hydroxylated α-Al2O3(0001) with a bridging OH density of 15.3 nm⁻², band of the O-H stretch of weakly hydrogen-bonded OH bonded to two Al (3 modes per cell) at the reacting site after the step O-H* + MoCl5 → O-MoCl4* + HCl, cell area 1.4 nm² by DFT-PBEsol (remark: the product may have lower forms) → mean length of the stretching bonds 0.978 Å
(101) surface of α-cristobalite SiO2 with 4.9 Q³ silanols/nm², band of the O-H stretch of OH bonded to Si (one mode per cell) at the reacting site after the step O-H* + SiH3(NiPr2) → O-SiH3* + HNiPr2, cell area 1.6 nm² by DFT-PBEsol (remark: the product may have lower forms) → mean length of the stretching bonds 0.979 Å
clean 2×1-reconstructed Si(001) surface, band of the symmetric Ge-Si stretch of SiH2 bonded to two Ge (one mode per cell) at the reacting site after the step SiH2(g) → SiH2* (at the two atoms of one dimer (bare Ge and bare Ge)), cell area 2.4 nm² by r²SCAN+rVV10 (remark: the product may have lower forms) → mean length of the stretching bonds 2.343 Å, Cartesian force constant between the bond's two atoms (along the bond) 9.1 eV/Å²
β-Si3N4(0001) with 6.0 NH2 and 6.0 NH per nm², band of the N-H stretch of weakly hydrogen-bonded NH2 bonded to Hf and Si (one mode per cell) at the reacting site before the step N-HfCl3* + NH3 → N-HfCl2(NH2)* + HCl (earlier: HfCl4 binds at N-H and loses Cl as HCl), 1.5 nm² cell by rev-vdW-DF2 → mean length of the stretching bonds 1.036 Å
hydroxylated monoclinic HfO2(-111), with 2.3 terminal OH and 2.3 bridging OH per nm², band of the symmetric N-C stretch of CH3 bonded to N (mixed with the rock of CH3 bonded to N; one mode per cell) at the reacting site after the step O-H* + SiMe2(NMe2)2 → O-SiMe2(NMe2)* + HNMe2, 1.3 nm² cell by DFT-PBEsol (remark: the product may have lower forms) → mean length of the stretching bonds 1.480 Å